DFT (r2SCAN) run on rhombohedral Al₂Ag₄MgSr [R3̄m, No. 166] finished: reflectivity for light of wavelength 450 nm = 53 %, reflectivity for light of wavelength 550 nm = 65 %, reflectivity for light of wavelength 633 nm = 80 %, reflectivity for light of wavelength 650 nm = 80 %
DFT (r2SCAN) run on monoclinic Na₂HAsO₄ [P2₁, No. 4] finished: As NQCC (absolute value) = 85.2 MHz, position of the highest-frequency peak in the arsenic NQR spectrum = 44.2 MHz